Calculated properties

When Cd3Hg2Se2Te3 [R3m] is calculated with PET-OMAD-S (machine-learned potential), the E_f is -0.32 eV per atom.